Computed values

crystal, system, method, remark, result
bare Mo(110), "reaction MoCl5 → MoCl4* + Cl* at a full inhibitor layer of benzenethiol (bound by PhSH → C6H5* + S* + ½ H2; 2.0 per nm²), less one molecule per cell,, 1.54 nm² cell, gas at 10 Pa", transition-state theory on optB88-vdW//r2SCAN+rVV10, "not checked against measurements; from a constrained structure, not a true saddle; other bonds change too; the product can fall back, so it assumes a further step that takes 1 s; with estimated vibrations", "log10 of the net rate per site in s⁻¹, ignoring competing reactions (250 °C) 3.1; log10 of the net rate per site in s⁻¹, ignoring competing reactions (400 °C) 2.5; log10 of the net rate per site in s⁻¹, ignoring competing reactions (550 °C) 2.0"
amorphous HfO₂ with 6.7 OH/nm², "reaction O-H* + Hf(NMe2)4 → O-Hf(NMe2)3* + HNMe2 (Hf(NMe2)4 = tetrakis(dimethylamido)hafnium) at a full inhibitor layer of ethanol (bound by EtOH + OH* → C2H5O* + H2O; 5.9 per nm²), 1.19 nm² cell, gas at 10 Pa", transition-state theory on optB88-vdW//r2SCAN+rVV10, "not checked against measurements; a lower path may exist; from a constrained structure, not a true saddle; one patch of a glass that a learned potential made; the final products' energy is unknown; with estimated vibrations", "log10 of the net rate per site in s⁻¹, ignoring competing reactions (150 °C) -45.1; log10 of the net rate per site in s⁻¹, ignoring competing reactions (250 °C) -37.5; log10 of the net rate per site in s⁻¹, ignoring competing reactions (350 °C) -32.3"
"Cl-terminated Si(100)-(2×1), one Cl per surface dimer atom", "reaction MoO2Cl2 → MoO2Cl2(Cl)* (in which the surface's Si-Cl bond parts, with what it took from the surface in brackets), 1.18 nm² cell, gas at 10 Pa", transition-state theory on HSE06-D3(BJ)//r2SCAN+rVV10, "r2SCAN+rVV10 missed its lab check on sticking probabilities; the product can fall back, so it assumes a further step that takes 1 s", "log10 of the net rate per site in s⁻¹, ignoring competing reactions (150 °C) -8.4; log10 of the net rate per site in s⁻¹, ignoring competing reactions (250 °C) -9.5; log10 of the net rate per site in s⁻¹, ignoring competing reactions (350 °C) -10.2; log10 of the net rate per site in s⁻¹, ignoring competing reactions (450 °C) -10.7"
amorphous TiO₂ with 4.1 OH/nm², "reaction Ru(tmm)(CO)3 → Ru(tmm)(CO)2* + CO (Ru(tmm)(CO)3 = tricarbonyl(trimethylenemethane)ruthenium) at a full inhibitor layer of 3-hexyne (bound by hexyne + H* → C6H11*; 2.7 per nm²), less one molecule per cell,, 1.46 nm² cell, gas at 10 Pa", transition-state theory on r2SCAN+rVV10, not checked against measurements; an unconfirmed saddle; one patch of a glass that a learned potential made; the separated products may be too high; with estimated vibrations, "log10 of the net rate per site in s⁻¹, ignoring competing reactions (150 °C) -12.6; log10 of the net rate per site in s⁻¹, ignoring competing reactions (250 °C) -10.4; log10 of the net rate per site in s⁻¹, ignoring competing reactions (350 °C) -8.8"